Calculated properties

## aqueous reaction in which F⁻ breaks the Ge-Ge bond of the Ge model cluster GeH(OH)2-GeH3, 3 further explicit waters, etchant at 1 mol/L, associative path
ωB97M-V/SMD//B3LYP-D4 results
remark: this method missed its lab check; ωB97M-V's barriers for Ge and SiGe are far above those from measured etch rates
gas-phase electronic energy component of the Gibbs free energy of activation at 25 °C: -65.4 kJ/mol
continuum solvation term of the activation Gibbs energy ΔG‡ at 25 °C: 120.9 kJ/mol
ΔZPE term of the free-energy barrier ΔG‡ at 25 °C: -2.0 kJ/mol
thermal contribution to the activation enthalpy (excluding zero-point energy) at 25 °C: -4.6 kJ/mol
entropic component of the activation free energy (−TΔS, 25 °C): 65.7 kJ/mol